First-principles data

Crystal, Space group, System, Theory, Remark, Result
CuZnSc2GaO6, P2/m, -, r2SCAN meta-GGA, -, surface energy weighted by Wulff facet area fractions 0.64 J/m^2; fractional area of the dominant set of symmetry-equivalent faces on the Wulff polyhedron 58 %; flatness of the Wulff construction 2.55; elongation of the Wulff shape 1.01; particle sphericity from the Wulff construction 0.74; 5 nm particle formation energy -2.513 eV atom⁻¹
Ti5CN3, R3, -, r2SCAN meta-GGA, -, surface energy weighted by Wulff facet area fractions 1.73 J/m^2; fractional area of the dominant set of symmetry-equivalent faces on the Wulff polyhedron 100 %; flatness of the Wulff construction 1.01; elongation of the Wulff shape 1; particle sphericity from the Wulff construction 0.81; 5 nm particle formation energy -1.422 eV atom⁻¹
TlSi9, R-3m, -, r2SCAN+rVV10, with most of the surface rearranged, surface energy weighted by Wulff facet area fractions 0.69 J/m^2; fractional area of the dominant set of symmetry-equivalent faces on the Wulff polyhedron 68 %; flatness of the Wulff construction 4.04; elongation of the Wulff shape 1; 5 nm particle formation energy 0.218 eV atom⁻¹
NaHf12Ru10Bi4, P4/mmm, -, r2SCAN meta-GGA, -, surface energy weighted by Wulff facet area fractions 0.69 J/m^2; fractional area of the dominant set of symmetry-equivalent faces on the Wulff polyhedron 72 %; flatness of the Wulff construction 4.98; elongation of the Wulff shape 1; 5 nm particle formation energy -0.508 eV atom⁻¹
Sc6PbB10Bi, P3m1, -, r2SCAN+rVV10, -, surface energy weighted by Wulff facet area fractions 0.73 J/m^2; fractional area of the dominant set of symmetry-equivalent faces on the Wulff polyhedron 77 %; flatness of the Wulff construction 7.22; elongation of the Wulff shape 1; particle sphericity from the Wulff construction 0.53; 5 nm particle formation energy -0.647 eV atom⁻¹
diyttrium carbide electride, R-3m, -, r2SCAN+D4, -, surface energy weighted by Wulff facet area fractions 1.07 J/m^2; flatness of the Wulff construction 1.31; elongation of the Wulff shape 1; 5 nm particle formation energy -0.215 eV atom⁻¹
Rb3Rh9In3Sn8, P-6m2, -, r2SCAN+rVV10, -, surface energy weighted by Wulff facet area fractions 0.27 J/m^2; fractional area of the dominant set of symmetry-equivalent faces on the Wulff polyhedron 81 %; elongation of the Wulff shape 1
Cs2Mg2RhSb3O12, P-1, -, r2SCAN meta-GGA, -, surface energy weighted by Wulff facet area fractions 0.70 J/m^2; fractional area of the dominant set of symmetry-equivalent faces on the Wulff polyhedron 27 %; flatness of the Wulff construction 1; elongation of the Wulff shape 2.2; 5 nm particle formation energy -1.771 eV atom⁻¹
CeHfN2, R-3m, -, r2SCAN meta-GGA, -, surface energy weighted by Wulff facet area fractions 1.32 J/m^2; fractional area of the dominant set of symmetry-equivalent faces on the Wulff polyhedron 98 %; flatness of the Wulff construction 1; elongation of the Wulff shape 1.04; particle sphericity from the Wulff construction 0.82; 5 nm particle formation energy -1.710 eV atom⁻¹
Co2Ni6Be3ZnSi4, F-43m, -, r2SCAN meta-GGA, -, surface energy weighted by Wulff facet area fractions 1.73 J/m^2; flatness of the Wulff construction 1; elongation of the Wulff shape 1; 5 nm particle formation energy -0.300 eV atom⁻¹
CsSr2Ni2Ir4Ge2Si2As2, I4/mmm, -, r2SCAN meta-GGA, -, surface energy weighted by Wulff facet area fractions 0.64 J/m^2; fractional area of the dominant set of symmetry-equivalent faces on the Wulff polyhedron 60 %; flatness of the Wulff construction 3.25; elongation of the Wulff shape 1; particle sphericity from the Wulff construction 0.73; 5 nm particle formation energy -0.544 eV atom⁻¹
Ti7V2PbSnC8, P3m1, -, r2SCAN meta-GGA, -, surface energy weighted by Wulff facet area fractions 0.64 J/m^2; fractional area of the dominant set of symmetry-equivalent faces on the Wulff polyhedron 82 %; flatness of the Wulff construction 8.42; elongation of the Wulff shape 1; particle sphericity from the Wulff construction 0.47
KLiBa2B12Se2, C222_1, -, r2SCAN meta-GGA, -, surface energy weighted by Wulff facet area fractions 0.80 J/m^2; fractional area of the dominant set of symmetry-equivalent faces on the Wulff polyhedron 59 %; flatness of the Wulff construction 3.44; elongation of the Wulff shape 1.01; particle sphericity from the Wulff construction 0.72; 5 nm particle formation energy -0.545 eV atom⁻¹
K4PtSn9, I4mm, -, r2SCAN+rVV10, -, surface energy weighted by Wulff facet area fractions 0.20 J/m^2; flatness of the Wulff construction 1
Zr6Hg2C5, R-3m, -, r2SCAN meta-GGA, -, surface energy weighted by Wulff facet area fractions 1.34 J/m^2; fractional area of the dominant set of symmetry-equivalent faces on the Wulff polyhedron 60 %; flatness of the Wulff construction 1.72; elongation of the Wulff shape 1; particle sphericity from the Wulff construction 0.81; 5 nm particle formation energy -0.665 eV atom⁻¹
L12 ThRh3, -, -, r2SCAN meta-GGA, -, surface energy weighted by Wulff facet area fractions 1.88 J/m^2; flatness of the Wulff construction 1; elongation of the Wulff shape 1; particle sphericity from the Wulff construction 0.97; 5 nm particle formation energy -0.483 eV atom⁻¹
HgSn9Se18, R-3m, -, r2SCAN+rVV10, -, surface energy weighted by Wulff facet area fractions 0.22 J/m^2; fractional area of the dominant set of symmetry-equivalent faces on the Wulff polyhedron 50 %; flatness of the Wulff construction 3.41; elongation of the Wulff shape 1; 5 nm particle formation energy -0.331 eV atom⁻¹
Ta28HgTe4Se4, P-42m, -, r2SCAN+rVV10, -, surface energy weighted by Wulff facet area fractions 0.41 J/m^2; fractional area of the dominant set of symmetry-equivalent faces on the Wulff polyhedron 85 %; flatness of the Wulff construction 10.77; elongation of the Wulff shape 1; particle sphericity from the Wulff construction 0.42
manganese mononitride (MnN), P4/mmm, -, r2SCAN meta-GGA, -, surface energy weighted by Wulff facet area fractions 0.37 J/m^2; fractional area of the dominant set of symmetry-equivalent faces on the Wulff polyhedron 70 %; flatness of the Wulff construction 4.73; elongation of the Wulff shape 1
Zr4C3O, Pm-3m, -, r2SCAN meta-GGA, -, surface energy weighted by Wulff facet area fractions 1.57 J/m^2; fractional area of the dominant set of symmetry-equivalent faces on the Wulff polyhedron 100 %; flatness of the Wulff construction 1; elongation of the Wulff shape 1; particle sphericity from the Wulff construction 0.81; 5 nm particle formation energy -1.306 eV atom⁻¹
CsY2Ru6Ge4As2, I4/mmm, -, r2SCAN meta-GGA, -, surface energy weighted by Wulff facet area fractions 0.71 J/m^2; fractional area of the dominant set of symmetry-equivalent faces on the Wulff polyhedron 69 %; flatness of the Wulff construction 4.55; elongation of the Wulff shape 1; particle sphericity from the Wulff construction 0.65; 5 nm particle formation energy -0.479 eV atom⁻¹
Rb2Mg7Mo12O32, R-3m, -, r2SCAN meta-GGA, -, surface energy weighted by Wulff facet area fractions 0.64 J/m^2; fractional area of the dominant set of symmetry-equivalent faces on the Wulff polyhedron 66 %; flatness of the Wulff construction 4.32; elongation of the Wulff shape 1; 5 nm particle formation energy -2.253 eV atom⁻¹
ThNbC2, R-3m, -, r2SCAN meta-GGA, -, surface energy weighted by Wulff facet area fractions 1.11 J/m^2; fractional area of the dominant set of symmetry-equivalent faces on the Wulff polyhedron 94 %; flatness of the Wulff construction 1; elongation of the Wulff shape 1.07; particle sphericity from the Wulff construction 0.83; 5 nm particle formation energy -0.277 eV atom⁻¹
Ti7V2Sn2C8, P-3m1, -, r2SCAN meta-GGA, -, surface energy weighted by Wulff facet area fractions 1.16 J/m^2; fractional area of the dominant set of symmetry-equivalent faces on the Wulff polyhedron 65 %; flatness of the Wulff construction 3.55; elongation of the Wulff shape 1; 5 nm particle formation energy -0.631 eV atom⁻¹
SrCdZn3Se5, P2_13, -, r2SCAN+rVV10, -, surface energy weighted by Wulff facet area fractions 0.54 J/m^2; flatness of the Wulff construction 1; elongation of the Wulff shape 1; particle sphericity from the Wulff construction 0.95; 5 nm particle formation energy -0.932 eV atom⁻¹
Cs2TeSe3, P2_1/c, -, r2SCAN+rVV10, -, surface energy weighted by Wulff facet area fractions 0.23 J/m^2; fractional area of the dominant set of symmetry-equivalent faces on the Wulff polyhedron 19 %; flatness of the Wulff construction 1.08; elongation of the Wulff shape 1.15; particle sphericity from the Wulff construction 0.95; 5 nm particle formation energy -0.805 eV atom⁻¹
KSr2ThCu3Zn, P3m1, -, r2SCAN+rVV10, -, surface energy weighted by Wulff facet area fractions 0.47 J/m^2; fractional area of the dominant set of symmetry-equivalent faces on the Wulff polyhedron 56 %; flatness of the Wulff construction 2.99; elongation of the Wulff shape 1; particle sphericity from the Wulff construction 0.77; 5 nm particle formation energy 0.053 eV atom⁻¹
Na2Ti4O9, P-3c1, -, r2SCAN+rVV10, -, surface energy weighted by Wulff facet area fractions 0.91 J/m^2; fractional area of the dominant set of symmetry-equivalent faces on the Wulff polyhedron 40 %; flatness of the Wulff construction 2; elongation of the Wulff shape 1; particle sphericity from the Wulff construction 0.85; 5 nm particle formation energy -3.030 eV atom⁻¹
CsTlCaSi4O10, P-1, -, r2SCAN+rVV10, with most of the surface rearranged, surface energy weighted by Wulff facet area fractions 0.81 J/m^2; fractional area of the dominant set of symmetry-equivalent faces on the Wulff polyhedron 31 %; flatness of the Wulff construction 1.29; elongation of the Wulff shape 1.44; particle sphericity from the Wulff construction 0.86; 5 nm particle formation energy -2.759 eV atom⁻¹
Hf2Zr6C7, P4_332, -, r2SCAN meta-GGA, -, surface energy weighted by Wulff facet area fractions 1.84 J/m^2; flatness of the Wulff construction 1; elongation of the Wulff shape 1; 5 nm particle formation energy -0.770 eV atom⁻¹
Mg4Ir7Ge6, Im-3m, face: (1 0 0), r2SCAN meta-GGA, -, surface energy weighted by Wulff facet area fractions 1.58 J/m^2; flatness of the Wulff construction 1; elongation of the Wulff shape 1; particle sphericity from the Wulff construction 0.97; 5 nm particle formation energy -0.290 eV atom⁻¹; relative area of the {100} form in the equilibrium morphology 2 %
Ta2O3, P4/mmm, -, r2SCAN meta-GGA, -, surface energy weighted by Wulff facet area fractions 0.96 J/m^2; fractional area of the dominant set of symmetry-equivalent faces on the Wulff polyhedron 44 %; flatness of the Wulff construction 1.46; elongation of the Wulff shape 1; particle sphericity from the Wulff construction 0.83; 5 nm particle formation energy -2.416 eV atom⁻¹